Simulation summary

Calculations on the gas-phase reaction Si(CH3)3(N(CH3)2) → Si(CH3)3(NCH3) + CH3 with a collision-limit estimate on PBE0-D3(BJ) with Lindemann falloff (remark: not checked against measurements) yield a log10 of the upper-bound rate coefficient in s⁻¹ (300 °C, 100 Pa N₂ buffer gas) of -11.4. With r2SCAN+rVV10, we obtain for a Ge dangling bond with three Ge back-bonds in the near-interface region of Ge(001) covered by GeO₂ (0.9 Å into the Ge from interface 1, total charge 0, reaction: Ge• + H2 → Ge-H + H) (remark: one path at one site in one model; not checked against measurements) a ΔEIS vs. DB⁰ + H₂(g) of -0.01 eV, an energy of the transition state with respect to the neutral dangling bond plus free H₂ of 1.45 eV and a ΔE_rxn (separated reactants → separated products) of 1.59 eV. With optB88-vdW on rev-vdW-DF2 geometries, we obtain for an ordered monolayer of the thiol C10H5F17S (R-SH → RS* + ½ H2, R = 1H,1H,2H,2H-perfluorodecyl) on clean W(110) single-crystal surface (remark: this kind of calculation missed its lab check) a most stable coverage by energy per molecule (among 2.36, 2.83 and 3.54) of 2.36 molecules/nm². With LC-ωPBE-D3(BJ)/SMD//B3LYP-D4 with no outer waters, we obtain for the aqueous conversion of [Cu(HS)(H2O)4]⁺ (square pyramidal, doublet) to [Cu(HS)(H2O)3]⁺ (square planar, doublet) (balanced by liquid water; ligand, in any protonation state: sulfide) (remark: not checked against measurements) a standard free energy change ΔG° at 25 °C of 4.5 kJ/mol. Calculations on an isolated pair of neutral Mn and Mo atoms (lowest electronic state found, relative to the separate atoms) with scalar-relativistic ωB97M-V (remark: not checked against measurements) yield a pair interaction energy at an interatomic distance of 0.6 Å of 961.8 eV, a pair interaction energy at an interatomic distance of 0.7 Å of 526.6 eV, a pair interaction energy at an interatomic distance of 0.8 Å of 290.1 eV, a pair interaction energy at an interatomic distance of 0.9 Å of 164.7 eV, a pair interaction energy at an interatomic distance of 1 Å of 95.52 eV and a pair interaction energy at an interatomic distance of 1.1 Å of 55.70 eV. Calculations on cleavage of hydrogen from surface-bound CH₃CHCH, with CH₂CHCH and H both staying adsorbed, on CoSi₂(111) terminated by silicon with harmonic transition-state theory on r2SCAN+rVV10//rev-vdW-DF2 (remark: the same calculation in rev-vdW-DF2 missed its lab check on barriers) yield a decadic logarithm of the forward rate coefficient in s⁻¹ at 200 °C of 0.4, a decadic logarithm of the forward rate coefficient in s⁻¹ at 300 °C of 2.7, a decadic logarithm of the forward rate coefficient in s⁻¹ at 400 °C of 4.2 and a log10 of the backward rate constant in site⁻¹ s⁻¹ at 300 °C and unit coverages of 3.0. With HSE06 at r2SCAN's lattice, we obtain for a substitutional C impurity at the Al site in AlN (charge -1, Cs symmetry, atom: the defect's C, with 3 N and 2 Al as neighbours) an Einstein frequency along the stiffest axis (all other atoms fixed) of 719 cm⁻¹. With r²SCAN, we obtain for the 96 O atoms in amorphous InGaZnO4 of low density (4.75 g/cm³) (defect-free, quenched sample 7) (remark: not checked against measurements; a learned potential made the glass) an atom-to-atom spread (1σ) of the initial-state O 1s shift of 0.35 eV, a minimum minus mean O 1s binding energy in the initial-state approximation of -0.96 eV and a highest O 1s binding energy shift from the atoms' average in the initial-state approximation of 0.76 eV. Calculations on regular network Zn-O bond near the interface of a-InGaZnO₄ with an a-HfO₂ overlayer (0.4 Å into the amorphous HfO2 from interface 1, total charge 0, reaction: among the atoms of Zn-O + HF, a step that breaks Ga-O, Ga-O, Zn-O, Zn-O, O-H, Hf-O and Hf-O and forms Zn-O, O-H and Hf-O) with HISS + transition-state theory with a kT/h prefactor (remark: one path at one site in one model; a more direct path may be much lower; more than one step, with one saddle converged; not checked against measurements) yield a log10 of the ZPE-corrected forward rate constant in s⁻¹ at 125 °C of -13.7, a log10 of the ZPE-corrected forward rate constant in s⁻¹ at 400 °C of -2.6, a base-10 logarithm of the reverse rate constant (s⁻¹) including zero-point energy at 125 °C of -18.4 and a base-10 logarithm of the reverse rate constant (s⁻¹) including zero-point energy at 400 °C of -5.4. With RPBE//rev-vdW-DF2, we obtain for tmm adsorbed on Ru(0001) precovered with 9.8 O per nm² (1.02 nm² cell, tmm: trimethylenemethane) (remark: the same calculation in rev-vdW-DF2 missed its lab check on clean surfaces) a ΔE_form (ref. CH₄(g) and H₂(g)) of 4.56 eV and a change in adsorption energy relative to the clean surface (positive = weaker binding) of 0.79 eV. With HSE06, we obtain for wurtzite Al₀.₆₇Sc₀.₃₃N doped with Mg on 18.8% of cation sites and charge-compensated by vacancies on 6.25% of the N sites (zero pressure, one Al₂₃Sc₁₆Mg₉N₄₅ SQS) an ε⊥(0) relative to c at fixed strain of 9.13 and a static relative permittivity εr along c at constant strain of 16.63. With B2GP-PLYP-D3(BJ)//ωB97X-D3(BJ), we obtain for the gas-phase dissociative ionization e⁻ + Si(OH)(OEt)3 → Si(OH)(OEt)2 + OEt⁺ (rearranged) + 2 e⁻ (remark: not checked against measurements) a thermochemical threshold at 0 K of 11.59 eV. With rev-vdW-DF2, we obtain for SiCl₃ adsorbed on (112)-oriented, Si-terminated tetragonal MoSi₂ after prior adsorption of 16.9 F atoms/nm² (periodic surface cell of 1.24 square nanometres) (remark: this method missed its lab check on clean surfaces; the surface itself rearranges; the layer rearranges into a higher form than its reference, and a lower one may exist; may include a further rebuilding of the surface) an energy of formation from HCl(g), SiH₄(g) and H₂(g) of -1.60 eV. Calculations on polar orthorhombic (Pca21) ZrO2 with Ba on 3.12% of the cation sites and compensating vacancies on 1.56% of the O sites ((001) film at -3% biaxial strain, one quasi-random Zr31BaO63 cell, uniform polarization reversal with oxygen crossing the cation planes, through Pbcm) with HSE06 on r2SCAN+rVV10 geometries (remark: not checked against measurements) yield an energy barrier to polarisation reversal, ΔEb of 113.9 meV per formula unit. With LDA, we obtain for Ce:HfO₂ in the antipolar Pbca phase, 3.12 cation% Ce (zero pressure, one Hf₃₁CeO₆₄ SQS) a short lattice constant of the pseudocubic cell of 4.965 Å, an intermediate pseudo-cubic cell parameter of 5.015 Å and a pseudocubic long-axis length of 5.186 Å. Calculations on an In atom (neighbours O at 2.07, 2.14, 2.23, 2.25 and 2.30 Å; H at 1.77 Å; nearest metal In at 3.00 Å; 1.77 Å from the defect) at interstitial H (charge -1; as H on metal; nearest metals In at 1.8 Å, In at 2.2 Å, In at 2.5 Å, In at 3.0 Å and In at 3.1 Å) in amorphous oxide of In and Ga in the atomic ratio 3:1 with HSE06 ΔSCF on r2SCAN geometries (remark: not checked against measurements; a learned potential made the glass; usually not the lowest form at this charge; without the cell's charged background, about 0.2 eV higher per unit of positive charge) yield an indium 3d core-level binding energy minus its mean value in the film without defects of -0.56 eV. With HISS, we obtain for interstitial Zn in diamond-cubic Ge in Fd-3m (net spin 0 μB at charge +2 and 1 μB at charge +1) (remark: this method missed its lab check) an E(+2/+1) - E_VBM of 0.24 eV and an E_CBM - E(+2/+1) of 0.82 eV. With LAK ΔSCF on r2SCAN geometries, we obtain for an In atom (with a share of the trapped electrons; neighbours O at 2.16, 2.17, 2.20 and 2.25 Å; H at 2.32 Å; nearest metal In at 2.88 Å; 2.04 Å from the defect) at an O vacancy holding one H (charge -1; as H on metal; the missing O was bonded to 2 In, 1 Ga and 1 Zn; nearest metals Zn at 1.9 Å, In at 2.0 Å, In at 2.5 Å, Ga at 2.6 Å and Zn at 3.2 Å) in amorphous In-Ga-Zn-O (In:Ga:Zn = 2:1:2) (remark: not checked against measurements; a learned potential made the glass; metals trap two of the electrons, and in HSE06 such forms are almost never as stable as charge +1; without the cell's charged background, about 0.2 eV higher per unit of positive charge) an indium 3d core-level binding energy minus its mean value in the film without defects of -0.04 eV. With RPBE, we obtain for interstitial Al in AlSc in Pm3̄m, cubic (remark: the same calculation in r2SCAN missed its lab check on diffusion in compounds) an activation energy for migration of 0.91 eV, a diffusion activation energy Q, E_f + Em, stoichiometric composition at 300 °C of 3.84 eV and an activation energy for migration, measured from the lowest-lying metastable configuration on the path of 0.85 eV. With PBEsol, we obtain for the band of the bend of OH bonded to two Al (one mode per cell) at the reacting site before the step O-HfCl3* + H2O → O-HfCl2(OH)* + HCl (earlier: HfCl4 binds at O-H and loses Cl as HCl) on hydroxylated α-Al2O3(0001), with 15.3 bridging OH per nm² (1.4 nm² cell) (remark: not checked against measurements; rough, from few k-points) an IIR per cell (in-plane, x + y) of 240 km/mol. Calculations on the decomposition of surface-bound CH₃C(CH₂)CH₃ to surface-bound CH₃CCH₃ and CH₂ on silicon-terminated tetragonal WSi₂(112) with harmonic transition-state theory on optB88-vdW//rev-vdW-DF2 (remark: the same calculation in rev-vdW-DF2 missed its lab check on barriers) yield a decadic logarithm of the forward rate coefficient in s⁻¹ at 200 °C of -2.6, a decadic logarithm of the forward rate coefficient in s⁻¹ at 300 °C of 0.3, a decadic logarithm of the forward rate coefficient in s⁻¹ at 400 °C of 2.3 and a log10 of the reactive uptake coefficient per gas-surface collision at T = 300 °C of -7.1. Calculations on a near-interfacial dangling bond on a C atom that replaces a top-layer Si and bonds to three other C atoms in SiO₂-covered polar-face 4H-SiC (model 4) (0.9 Å into the 4H-SiC from interface 1, the Si face, (0001), of 4H-SiC against SiO2, total charge +1, reaction: C-H + H in a bond of the channel → bare C + H2) with HISS (remark: one path at one site in one model; the bonds that change differ from those named; the reactants have a lower arrangement; the same calculation in HSE06 missed its lab check) yield an energy of the initial state relative to the neutral dangling bond alone, H2 in the gas and a hole at the valence edge of 4H-SiC of -2.63 eV. With r2SCAN+rVV10, we obtain for a free-standing (011) film of 5 cation layers cut from polar orthorhombic (Pmn21) HfO2 (indexed on a 3.4 × 5.1 × 3.8 Å cell, with 4 H2O taken up on each face per 43 Å² cell, faces named by its polarization as cut) (remark: not checked against measurements; the film left that phase as it relaxed, and what it became depends on the search) an excess stress per surface in the direction of the 6.81 Å cell edge (positive values tensile) of 3.98 N/m, a surface excess stress per side of the slab, at right angles to the 6.81 Å cell axis (negative if compressive) of -3.20 N/m and a magnitude of the excess stress σxy per face (x along the 6.81 Å cell edge) of 1.55 N/m. Calculations on the gas-phase reaction HfCp2Cl2 + C6H5OH → Hf(OC6H5)Cp2Cl + HCl (second reactant: a molecular model of a phenolic hydroxyl; surface modeled: an oxidised carbon mask, or a resist) with transition-state theory with Eckart tunneling on ωB97M-V//ωB97X-D3(BJ) (remark: not checked against measurements) yield a log10 of the ratio of reaction rate to collision rate at 100 °C in the high-pressure limit of -9.6, a log10 of the ratio of reaction rate to collision rate at 200 °C in the high-pressure limit of -9.2, a log10 of the ratio of reaction rate to collision rate at 300 °C in the high-pressure limit of -8.9 and a log10 of the ratio of reaction rate to collision rate at 400 °C in the high-pressure limit of -8.7.